DFT results

* La3LiGeS7 (P6_3, no. 173): DFT (r2SCAN) distance to the next valence band 0.04 eV